zinc blende GaP (F4̄3m, No. 216), substitutional Si on the Ga site (Si_Ga), substituted fraction x = 1/16
functional: PBE
substitutional energy: 1.5 eV

trigonal Hf₃WAl₂C₂ (P3m1, No. 156), substitutional Si on the C site (Si_C) (next to 3 Hf and 3 W), substituted fraction x = 1/8
functional: PET-OMat-S (machine-learned potential)
substitutional energy: 2.5 eV

rhombohedral ordered ScIn₀.₅Ga₀.₅O₃ (R3, No. 146), substitutional Pb on the Ga site (Pb_Ga), substituted fraction x = 1/4
functional: PBEsol
substitutional energy: 3.3 eV

RbOs2O6 (I41/amd), Bi substituting for Os, 1 in 8
functional: PET-OMat-S (machine-learned potential)
substitutional energy: 0.7 eV